ordered Mg0.5Zn0.5Cl2 in P2/m by PBE+D3(BJ) => avg. NN distance at the Mg site (6 neighbors) 2.494 Å
GeLi2MgO4 in C2/m by PBEsol => avg. NN distance at the Mg site (6 neighbors) 2.059 Å
B4Li8MgO12Sr in P2/m by PBE => avg. NN distance at the Mg site (6 neighbors) 2.230 Å
ordered PdHg0.5Mg0.5O2 in C2/m by LDA => avg. NN distance at the Mg site (6 neighbors) 2.034 Å